## CsKH2 (R-3m), Sr substituting for Cs, 1 in 7
DFT-PBEsol results
remark: doubtful: the k-mesh, or the interpolation on it, may be too coarse
net μ_spin per cell: 0.402 μ_B
maximum atom-resolved spin moment: 0.012 μ_B

## ordered W0.5Mo0.5S1.75Se0.25 (P3m1), Cl replacing Se (Cl_{Se}), site fraction 1/4
PBE+D3(BJ) results
remark: doubtful: the moment doesn't fit the electron count, so bands are partly filled on this k-mesh
net μ_spin per cell: 0.776 μ_B
maximum atom-resolved spin moment: 0.160 μ_B

## HfZrSe4 (I-4m2), neutral Zr vacancy, 30-atom cell
DFT-PBE results
net μ_spin per cell: 0.000 μ_B
maximum atom-resolved spin moment: 0.000 μ_B

## rutile TiO2, N replacing O (N_{O}), site fraction 1/16
DFT-PBEsol results
net μ_spin per cell: 1 μ_B
maximum atom-resolved spin moment: 0.457 μ_B